DFT results

- SiO₂(101) (α-cristobalite) with a surface hydroxyl density of 4.9 nm⁻² in the form of single silanols, etch step (*NH)3SiF + HF(g) + HF(g) → (*NH)2SiF2 + *NH2 + HF(g) (HF breaking the Si-N back bond, with a second HF as the proton's relay; NH in place of three of the site's O neighbours), 1.63 nm² surface cell: ωB97M-V//r²SCAN+rVV10 (remark: not checked against measurements; a proton is already shared or passed in the adsorbed state) co-adsorption energy of both molecules before reaction (negative if bound) -0.94 eV